1. olivine LiFeAsO4 (Pnma): r2SCAN+U convex hull distance ΔE_hull 7 meV/atom, density ρ 4.27 g cm⁻³